A sheet of Sb2Te3 (R-3m) (3 layers) was studied in PBEsol+D3(BJ), where its ionization energy equals 4.44 eV.

Within DFT (PBEsol), nickel chromate (NiCrO4) (Cmcm, no. 63) is found to have a formation energy of -1.48 eV/atom.